DFT results

We ran transition-state theory on r2SCAN+rVV10 on one Ar atom in Sc$_{2}$O$_{3}$ (amorphous) (remark: not checked against measurements; a learned potential made the glass; uncertain by an order of magnitude or more; a real film may be far more permeable; in some cells a lower path may be missing, or what the saddle joins is unconfirmed, or the top is approximate, as no saddle converged, or the gas only turns or shifts at the saddle) and found that its log10 of the permeability in mol/(m s Pa) (dilute gas, 25 °C, median over 5 cells) is -96.7, its log10 of the permeability in mol/(m s Pa) (dilute gas, 200 °C, median over 5 cells) is -66.3 and its log10 of the permeability in mol/(m s Pa) (dilute gas, 400 °C, median over 5 cells) is -50.9.
We ran ωB97M-V//ωB97X-D3(BJ) on the bimolecular gas-phase exchange WCl$_{6}$ + GeH$_{4}$ → WHCl$_{5}$ + GeH$_{3}$Cl and found that its Eckart tunneling factor at the highest transition state (100 °C) is 1, its Eckart tunneling factor at the highest transition state (200 °C) is 1, its Eckart tunneling factor at the highest transition state (300 °C) is 1 and its Eckart tunneling factor at the highest transition state (400 °C) is 1.
We ran PBEsol on zinc blende GaN co-doped with 16.7% Li and 16.7% Ta on the cation sites (unstressed, disorder represented by a single Ga$_{32}$Li$_{8}$Ta$_{8}$N$_{48}$ quasirandom cell) (remark: not checked against measurements) and found that its lattice constant a is 4.563 Å.
When a Zn atom (bonded to 4 O; 3.60 Å from the defect) at interstitial H (charge -1; as H on metal; nearest metals Zn at 1.7 Å, Zn at 1.7 Å, Zn at 1.9 Å, Zn at 3.1 Å and Zn at 3.2 Å) in amorphous In-Zn oxide (In:Zn = 1:5) is calculated with LAK on r2SCAN geometries (remark: such values missed their lab check; a learned potential made the glass; usually not the lowest form at this charge; the sign means little, as η is near 1), the quadrupole coupling C_Q of ⁶⁷Zn is -16.9 MHz.
We ran r2SCAN with half a core hole on an O atom (of a hydroxyl; neighbours In at 2.19 Å (which has 5 O), In at 2.21 Å (6 O); H at 0.972 Å; 0.97 Å from the defect) at interstitial H (charge +1; as a hydroxyl; nearest metals In at 2.4 Å, In at 2.6 Å, Ga at 2.8 Å, In at 2.8 Å and In at 3.0 Å) in amorphous oxide of In and Ga in the atomic ratio 3:1 (broadening width 1 eV, energies corrected to reproduce the experimental peak in ZnO) (remark: such values missed their lab check; a learned potential made the glass; includes a lasting rearrangement of the glass) and found that its onset of the O K-edge absorption (where the cross-section reaches 0.25 Mb) is 533.16 eV, its centroid of the O K-edge absorption (over 528 to 548 eV) is 539.67 eV, its peak energy of the O K-edge absorption (1st of 3 peaks) is 535.6 eV, its peak energy of the O K-edge absorption (2nd of 3 peaks) is 538.1 eV and its peak energy of the O K-edge absorption (3rd of 3 peaks) is 539.6 eV.
When a Ga atom (neighbours O at 1.83, 1.85, 1.86 and 2.01 Å; nearest metal Zn at 3.15 Å; 3.86 Å from the defect) at an O vacancy (charge +2; the missing O was bonded to 1 Ga and 2 Zn; nearest metals Ga at 1.9 Å, Zn at 2.6 Å, Zn at 3.0 Å, Ga at 3.0 Å and Zn at 3.6 Å) in amorphous oxide of Ga and Zn in the atomic ratio 1:2 is calculated with r2SCAN (remark: not checked against measurements; a learned potential made the glass; without the cell's charged background, about 0.2 eV higher per unit of positive charge; with the core hole its sign may differ), the initial-state Ga 1s binding-energy shift (relative to its element's mean in the defect-free film) is -0.29 eV and the initial-state Ga 1s binding-energy shift (relative to the same atom without the defect) is -0.58 eV.
When the reaction Si-H + CH3OH → Si-OCH3 + H2 of one molecule with one Si-H bond in a-SiC:H with 42 at.% H (modeled as Si$_{40}$C$_{44}$H$_{60}$) (attacked site SiH_1C_1Si_2, representative 1.48 Å bond, leaving H bound to 1 Si) is calculated with PBE0-D3(BJ) on r2SCAN+rVV10 geometries (remark: not checked against measurements; the glass is a bond-switching model), the energy of the molecule beside the bond before it reacts (relative to the free gas and the empty glass) is 0.06 eV.
When the Si$_{3}$H$_{8}$* → SiH$_{3}$SiH$_{2}$* + SiH$_{3}$* step on Si-terminated C54 TiSi$_{2}$(111) at a N(CH$_{3}$)$_{2}$ pre-coverage of 3.7 nm⁻² (surface cell area 1.36 nm²) is calculated with harmonic transition-state theory on optB88-vdW//rev-vdW-DF2 (remark: the same calculation in rev-vdW-DF2 missed its lab check on clean surfaces' barriers; the layer rearranges into a higher form than its reference, and a lower one may exist; a lower path, on which other bonds change too, may exist), the log10 of the backward rate constant in s⁻¹ (300 °C, per site at unit coverages) is 1.1.
When an H interstitial defect near the Al$_{2}$O$_{3}$–Al$_{0.25}$Ga$_{0.75}$N(0001) interface (4.6 Å into amorphous Al$_{2}$O$_{3}$ from interface 2, N face (000$\bar{1}$) of Al$_{0.25}$Ga$_{0.75}$N against Al$_{2}$O$_{3}$, bonded to 1 O at charge +1 and to 1 Al at charge -1) is calculated with HSE06 (remark: one site in one model; its depth differs with its charge; this method missed its lab check; includes rebonding), the mass-weighted displacement ΔQ between the charge states (+1/-1) is 5.3 amu^½ Å.
When the reaction Ge-Ge + H2O → Ge-OH + H-Ge of one molecule with one Ge-Ge bond in amorphous GeSe (at one 2.65 Å bond picked for a low transition state, with the attacked Ge bonded to 2 Se and 2 Ge, and the leaving Ge to 2 Se and 2 Ge at angles of 99°, 108° and 140° to the bond) is calculated with rev-vdW-DF2 on r2SCAN+rVV10 geometries (remark: not checked against measurements; a learned potential made the glass), the energy of the molecule beside the bond before it reacts (relative to the free gas and the empty glass) is 0.17 eV.
We ran rev-vdW-DF2 on r2SCAN+rVV10 geometries on the reaction C=C + NH3 → C(NH2)-CH of one molecule with one C=C bond in hydrogenated amorphous carbon (a-C:H) with 36% H (modelled as C96H54) (at one 1.36 Å bond picked for a low transition state, with the attacked C bonded to 3 C, and the double bond's other C to 3 C at angles of 117° and 124° to the bond) (remark: not checked against measurements; the glass is a bond-switching model) and found that its energy of the molecule beside the bond before it reacts (relative to the free gas and the empty glass) is 0.64 eV.
When CoCp2 adsorbed on bare TiN(111), ending in Ti (molecular adsorption, coverage 1.08 nm⁻²) is calculated with r2SCAN+rVV10 (remark: partly dissociated, with a bond stretched by over 18%; may include a change of the slab's magnetic state; the slab's magnetism is unchecked; the slab's magnetism is probably much exaggerated), the deformation energy of the surface is 0.53 eV, the deformation energy of the adsorbate is 9.88 eV, the interaction energy of the deformed adsorbate and surface is -16.54 eV and the nonlocal dispersion term of the adsorption energy is -1.05 eV.
We ran r2SCAN with HSE06 band edges on an Au interstitial in α-tellurium dioxide (P4$_{1}$2$_{1}$2) (optimal growth conditions for doping, Au at 0 eV on a chemical-potential scale where the pure element is 0) (remark: a lower state may be missing; not checked against measurements) and found that its formation energy with Fermi level at valence band top (charge +2) is -0.28 eV, its formation energy with Fermi level at valence band top (charge +1) is 0.87 eV, its formation energy with Fermi level at valence band top (charge 0) is 3.87 eV, its formation energy with Fermi level at valence band top (charge -1) is 5.88 eV and its formation energy with Fermi level in mid gap is 2.96 eV.
We ran HISS + one-dimensional multiphonon theory with HSE06 coupling on Mn on Al's site in alpha-Al2O3 (R-3c) (net spin 4 μB at charge 0 and 5 μB at charge -1) (remark: the carrier changes its orbital on the way; from an extrapolated curve; other routes probably dominate; such values missed their lab check badly, and real capture can be far faster) and found that its direct multiphonon capture cross-section at 300 K (hole capture at charge -1) is 9.6e-23 cm².
We ran PBE0-D3(BJ)/SMD//B3LYP-D4 on the aqueous cleavage of the Si-Ge bond of Si(GeH3)(OH)2-GeH3 (a cluster model of SiGe) by water (no further explicit waters, etchant at 1 mol/L, an alternative to the lowest path found, direct path with no adduct) (remark: this method missed its lab check; ωB97M-V's barriers for Ge and SiGe are far above those from measured etch rates) and found that its Gibbs energy barrier at 25 °C (largest rise from the reactants or any minimum reached first) is 129.5 kJ/mol.
We ran r2SCAN on a Zn atom (bonded to 4 O; 3.71 Å from the defect) at interstitial H (charge +1; as a hydroxyl; nearest metals In at 2.6 Å, In at 2.7 Å, In at 2.7 Å, In at 2.8 Å and In at 2.9 Å) in amorphous oxide of In and Zn in the atomic ratio 1:1 (remark: not checked against measurements; a learned potential made the glass; without the cell's charged background, about 0.2 eV higher per unit of positive charge; with the core hole its sign may differ) and found that its initial-state Zn 1s binding-energy shift (relative to its element's mean in the defect-free film) is 0.27 eV and its initial-state Zn 1s binding-energy shift (relative to the same atom without the defect) is 0.07 eV.